First-principles data

Calculations on interstitial H at the coincidence interface of B20 CoSi(001) with Ta-terminated WC-type TaN(0001) (most stable site, one solute atom per 1.54 nm², matched at 8:21 surface cells, rotated by 0°, TaN strained by -0.5% and -1.5%) with DFT (r2SCAN) (remark: an idealized interface, with no sites tried inside the TaN; the host has moments that may be an artifact; the interface was relaxed in a higher electronic state) yield a shortest H–Ta interatomic distance involving the solute of 1.86 Å, a shortest H–Si interatomic distance involving the solute of 2.22 Å, an atoms-in-molecules (AIM) charge of the H solute atom of -0.61 e and a hydrogen solute atomic volume from Voronoi analysis of 9.5 Å^3.